PBEsol gives a (10-10)-oriented surface of hexagonal AuZn [P63/mmc] (3.4 Å thick layer) an E_surf of 0.7 J m⁻².
LDA predicts that a (110)-oriented surface of cubic IrInBi [F-43m] (6.8 Å thick layer) has an E_surf of 1.0 J m⁻².
r2SCAN gives a (100)-oriented surface of orthorhombic PtNiSi2 [Pmn21] (5.3 Å thick layer) (remark: doubtful: it includes the strain energy of another functional's geometry) an E_surf of 1.7 J m⁻².
PBE+D3 gives a (010)-oriented surface of rhombohedral ordered Mg0.4Zn0.6Te [R3m] (8.7 Å thick layer) an E_surf of 0.4 J m⁻².
PBEsol predicts that the (110) surface of AlSb [F-43m] (13.2 Å film) (remark: doubtful: it includes the strain energy of another functional's geometry) has an E_surf of 0.6 J m⁻².
MACE-MPA-0+D3(BJ) (machine-learned potential) predicts that a (100)-oriented surface of orthorhombic ordered Zr0.5Ti0.5O2 [Pmn21] (7.8 Å thick layer) has an E_surf of 0.6 J m⁻².
PBEsol predicts that a (100)-oriented surface of tetragonal WGeSi [I4mm] (6.5 Å thick layer) has an E_surf of 2.6 J m⁻².
PBE predicts that a (110)-oriented surface of tetragonal Nb4TiN5 [I4/mmm] (4.4 Å thick layer) has an E_surf of 1.1 J m⁻².